| Formula | Space group | System | Method | Remark | Result |
|---|---|---|---|---|---|
| bcc vanadium | - | structure optimized with r2SCAN | LAK + Boltzmann transport with a constant relaxation time | the same calculation in r2SCAN missed its lab check on Hall coefficients for a constant mean free path | low-field ordinary Hall constant at 295 K (positive if hole-like) 0.744 ×10⁻¹⁰ m³/C |
| lanthanum rhodium silicide (LaRhSi3) | I4mm, No. 107 | structure optimized with r2SCAN | HSE06 + Boltzmann transport with a constant relaxation time | the same calculation in r2SCAN missed its lab check on Hall coefficients for a constant mean free path | ordinary Hall effect (OHE) coefficient in a weak a-axis magnetic field at 295 K (negative for electrons) 1.09 ×10⁻¹⁰ m³/C; RH (ordinary, B → 0, B ∥ c, T = 295 K, negative if electron-like) 4.06 ×10⁻¹⁰ m³/C; directionally averaged low-field Hall coefficient R0 at T = 295 K 2.08 ×10⁻¹⁰ m³/C |
| IrGe4 | P3121 | r2SCAN structure | PBEsol + Boltzmann transport with a constant relaxation time | the same calculation in r2SCAN missed its lab check on Hall coefficients for a constant mean free path; so anisotropic that a polycrystal's value can lie far from the mean | ordinary Hall effect (OHE) coefficient in a weak a-axis magnetic field at 295 K (negative for electrons) 12.1 ×10⁻¹⁰ m³/C; RH (ordinary, B → 0, B ∥ c, T = 295 K, negative if electron-like) 35.1 ×10⁻¹⁰ m³/C; directionally averaged low-field Hall coefficient R0 at T = 295 K 19.8 ×10⁻¹⁰ m³/C |
| Zr3Al | Pm-3m | r2SCAN structure | LAK + Boltzmann transport with a constant relaxation time | the same calculation in r2SCAN missed its lab check on Hall coefficients for a constant mean free path; the mean Hall coefficient's sign depends on the scattering that is assumed | low-field ordinary Hall constant at 295 K (positive if hole-like) 1.90 ×10⁻¹⁰ m³/C |
| Lu5Pb3 intermetallic | P6_3/mcm, No. 193 | structure optimized with r2SCAN | HSE06 + Boltzmann transport with a constant mean free path | the same calculation in r2SCAN missed its lab check | ordinary Hall effect (OHE) coefficient in a weak a-axis magnetic field at 295 K (negative for electrons) -8.65 ×10⁻¹⁰ m³/C; RH (ordinary, B → 0, B ∥ c, T = 295 K, negative if electron-like) -2.75 ×10⁻¹⁰ m³/C; directionally averaged low-field Hall coefficient R0 at T = 295 K -6.69 ×10⁻¹⁰ m³/C |
| lithium tin sulfide (LiSnS2) | R-3m, No. 166 | structure optimized with r2SCAN | PBEsol + Boltzmann transport with a constant mean free path | the same calculation in r2SCAN missed its lab check; the lattice has imaginary phonons at 295 K in one or more functionals; the mean Hall coefficient's sign depends on the scattering that is assumed | ordinary Hall effect (OHE) coefficient in a weak a-axis magnetic field at 295 K (negative for electrons) 1.39 ×10⁻¹⁰ m³/C; RH (ordinary, B → 0, B ∥ c, T = 295 K, negative if electron-like) -3.33 ×10⁻¹⁰ m³/C; directionally averaged low-field Hall coefficient R0 at T = 295 K -0.185 ×10⁻¹⁰ m³/C |
| LiMgPdSn intermetallic | F-43m, No. 216 | structure optimized with r2SCAN | r2SCAN + Boltzmann transport with a constant mean free path | this method missed its lab check | low-field ordinary Hall constant at 295 K (positive if hole-like) 2.54 ×10⁻¹⁰ m³/C |
| titanium germanide (Ti5Ge3) | P6_3/mcm, No. 193 | structure optimized with r2SCAN | r2SCAN + Boltzmann transport with a constant mean free path | this method missed its lab check; a component's sign depends on the scattering that is assumed; the bands' parts of the mean Hall coefficient nearly cancel, so unequal scattering could change even its sign | ordinary Hall effect (OHE) coefficient in a weak a-axis magnetic field at 295 K (negative for electrons) -0.276 ×10⁻¹⁰ m³/C; RH (ordinary, B → 0, B ∥ c, T = 295 K, negative if electron-like) 3.98 ×10⁻¹⁰ m³/C; directionally averaged low-field Hall coefficient R0 at T = 295 K 1.14 ×10⁻¹⁰ m³/C |
| ZrCu2Zn intermetallic | Fm-3m, No. 225 | structure optimized with r2SCAN | LAK + Boltzmann transport with a constant mean free path | the same calculation in r2SCAN missed its lab check | low-field ordinary Hall constant at 295 K (positive if hole-like) 3.59 ×10⁻¹⁰ m³/C |
| rock-salt scandium phosphide | - | structure optimized with r2SCAN | PBEsol + Boltzmann transport with a constant mean free path | the same calculation in r2SCAN missed its lab check; the mean Hall coefficient's sign depends on the scattering that is assumed | low-field ordinary Hall constant at 295 K (positive if hole-like) -4.25 ×10⁻¹⁰ m³/C |
| LuNiGa | Pnma | r2SCAN structure, axes b < a < c | HSE06 + Boltzmann transport with a constant relaxation time | the same calculation in r2SCAN missed its lab check on Hall coefficients for a constant mean free path; so anisotropic that a polycrystal's value can lie far from the mean | ordinary Hall effect (OHE) coefficient in a weak a-axis magnetic field at 295 K (negative for electrons) -0.011 ×10⁻¹⁰ m³/C; ordinary RH (B ∥ b, B → 0, 295 K) -4.61 ×10⁻¹⁰ m³/C; RH (ordinary, B → 0, B ∥ c, T = 295 K, negative if electron-like) -0.284 ×10⁻¹⁰ m³/C; directionally averaged low-field Hall coefficient R0 at T = 295 K -1.64 ×10⁻¹⁰ m³/C |
| rock-salt NbC | Fm-3m | r2SCAN structure | HSE06 + Boltzmann transport with a constant mean free path | the same calculation in r2SCAN missed its lab check | low-field ordinary Hall constant at 295 K (positive if hole-like) -0.939 ×10⁻¹⁰ m³/C |
| bismuth platinum telluride (BiPtTe) | P2_13, No. 198 | structure optimized with r2SCAN | r2SCAN + Boltzmann transport with a constant mean free path | this method missed its lab check; without dispersion, so weakly bound layers or chains may lie too far apart; the mean Hall coefficient's sign depends on the scattering that is assumed; the bands' parts of the mean Hall coefficient nearly cancel, so unequal scattering could change even its sign | low-field ordinary Hall constant at 295 K (positive if hole-like) 0.125 ×10⁻¹⁰ m³/C |
| Y2Rh3Sn5 intermetallic | Cmc2_1, No. 36 | DFT-r2SCAN optimised structure, a0 < c0 < b0 | r2SCAN + Boltzmann transport with a constant mean free path | this method missed its lab check; so anisotropic that a polycrystal's value can lie far from the mean | ordinary Hall effect (OHE) coefficient in a weak a-axis magnetic field at 295 K (negative for electrons) 10.9 ×10⁻¹⁰ m³/C; ordinary RH (B ∥ b, B → 0, 295 K) 4.23 ×10⁻¹⁰ m³/C; RH (ordinary, B → 0, B ∥ c, T = 295 K, negative if electron-like) 3.67 ×10⁻¹⁰ m³/C; directionally averaged low-field Hall coefficient R0 at T = 295 K 6.26 ×10⁻¹⁰ m³/C |
| Cr3Si-type Zr3Hg | - | structure optimized with r2SCAN | r2SCAN + spin-orbit coupling + Boltzmann transport with a constant relaxation time | the same calculation in r2SCAN missed its lab check on Hall coefficients for a constant mean free path | low-field ordinary Hall constant at 295 K (positive if hole-like) 0.578 ×10⁻¹⁰ m³/C |
| Ir6Sn5B2 | P-62m | r2SCAN structure | r2SCAN + Boltzmann transport with a constant relaxation time | this method missed its lab check on Hall coefficients for a constant mean free path | ordinary Hall effect (OHE) coefficient in a weak a-axis magnetic field at 295 K (negative for electrons) 8.69 ×10⁻¹⁰ m³/C; RH (ordinary, B → 0, B ∥ c, T = 295 K, negative if electron-like) -0.724 ×10⁻¹⁰ m³/C; directionally averaged low-field Hall coefficient R0 at T = 295 K 5.55 ×10⁻¹⁰ m³/C |